DFT results

Task: estimate the r²SCAN result for a (10-11)-oriented surface of PtRu5 (P-62m, no. 189) (terminated by half a layer of Ru over Ru, Ru and Pt).
Answer: scalar surface stress ½ Tr f (positive if tensile) 3.5 N/m

Task: estimate the r²SCAN result for a (001)-oriented surface of ZnErAsO (P4/nmm, no. 129) (terminated by half a layer of Zn over As) (remark: 4f levels left out).
Answer: scalar surface stress ½ Tr f (positive if tensile) -0.3 N/m